Simulation summary

Q: What does PBEsol give for MnCdSSe (Cm)?
A: The ΔE$_f$ is -0.5 eV atom⁻¹.

Q: What does PBE give for WTi2VSi4 (Pmm2) (-2.25% biaxial strain in the (001) plane, other dimensions held)?
A: The theoretical energy band gap is 0.0 eV.

Task: estimate the PBE result for sodium peroxide (NaO) (Immm) (-3.6% biaxial (010) strain at constant perpendicular cell length).
Answer: nearest-neighbor distance averaged over all atoms 1.923 Å, distance from oxygen to the closest atom in its first coordination shell 1.534 Å and longest center-to-vertex distance in the O coordination polyhedron 1.534 Å

Task: estimate the PBEsol result for AuPd (R-3m) (+2.25% biaxial (10-10) strain at constant perpendicular cell length).
Answer: nearest-neighbor distance averaged over all atoms 2.846 Å, distance from gold to the closest atom in its first coordination shell 2.846 Å and longest center-to-vertex distance in the Au coordination polyhedron 2.893 Å